DFT results

We ran r2SCAN on Sn4O(PO4)2 [P21/c, No. 14] and found that its shear modulus is 17.5 GPa, its Young's modulus (Y) is 40.2 GPa, its Poisson coefficient is 0.15, its D_calc is 4.63 g cm⁻³, its bulk modulus is 17.1 GPa and its universal anisotropic index is 1.1. When K2ReBrCl6 [P1, No. 1] is calculated with r²SCAN+rVV10 shifted to the HSE06 gap, the zero-frequency electronic refractive index is 2.19, the clamped-ion dielectric permittivity ε(∞) is 4.79, the long-wavelength Δn is 0.899, the birefringence at 589 nm is 1.233, the direct absorption onset at α = 1 μm⁻¹ is 1.05 eV and the calculated offset of the absorption onset above the band gap is 0.13 eV. We ran r2SCAN on FePd4Au3 [P4/mmm] and found that its net magnetization is 0.51 Bohr magnetons per atom. We ran r2SCAN on Ca3Ni4Ga2 [C2/m, No. 12] and found that its bulk modulus B_0 is 72 GPa. When Li2SrCaSb2 [P-3m1, No. 164] is calculated with r²SCAN+rVV10 shifted to the HSE06 gap, the n_⊥c (λ = 589 nm) is 3.55 and the n_c(589 nm) is 3.62. When Zr6NbAu [I4/mmm, No. 139] is calculated with r2SCAN, the bulk modulus B_0 is 108 GPa. When La2IrPdSi4 [Amm2, No. 38] is calculated with r2SCAN, the palladium electric field gradient (V_zz) is -3.12 ×10²¹ V/m², the quadrupole asymmetry parameter for palladium is 0.93, the magnitude of e²qQ/h at the Pd site is 49.8 MHz and the highest Pd NQR frequency is 13.3 MHz. We ran r2SCAN on Sc3RhGa3Ge2 [P-62m, No. 189] and found that its interband ε_2 averaged over 800–2500 nm is 17.